CoIr3Ti2 in No. 31
functional: PBEsol
mass density: 14.76 g/cm³
average nearest-neighbor distance: 2.585 angstrom
unit cell dimension a: 3.821 angstrom
lattice parameter b: 5.264 angstrom
c-axis length: 8.180 angstrom
mean nearest-neighbour (NN) distance of iridium for a coordination number of 12: 2.688 angstrom

Ba2Cd4Ge3Li4Si in No. 8
functional: PBEsol
mass density: 5.407 g/cm³
average nearest-neighbor distance: 2.788 angstrom
unit cell dimension a: 17.44 angstrom
lattice parameter b: 4.526 angstrom
c-axis length: 7.857 angstrom
interaxial angle β in the conventional cell: 98.77 deg

Ag2Cu2Pd in No. 38
functional: r²SCAN
mass density: 10.26 g/cm³
average nearest-neighbor distance: 2.668 angstrom
unit cell dimension a: 3.905 angstrom
lattice parameter b: 3.912 angstrom
c-axis length: 19.03 angstrom
mean nearest-neighbour (NN) distance of copper for a coordination number of 12: 2.710 angstrom

MoPt2S5Te in Cm
functional: r2SCAN+rVV10
mass density: 6.795 g/cm³
average nearest-neighbor distance: 2.373 angstrom
unit cell dimension a: 5.992 angstrom
lattice parameter b: 10.72 angstrom
c-axis length: 6.161 angstrom
interaxial angle β in the conventional cell: 107.1 deg